Calculated properties

SrCoO₂F (P2₁/m); HSE06 hybrid DFT; largest atomic moment: 2.77 μB; magnetisation: 0.00 T; lead of parallel spins over the best other order: -108 meV per magnetic atom
Cs₁₀MnGa₉O₂₀(OH)₄ (P1); r2SCAN+rVV10; bulk modulus: 39 GPa
Zr3Co2Pd2In2Sb (I-4m2); BEEF-vdW (remark: the magnetic order is undecided); net magnetic moment: 0.24 μB per atom
Na3AcBi2Se6 (C2/m); r2SCAN+rVV10; bulk modulus: 38 GPa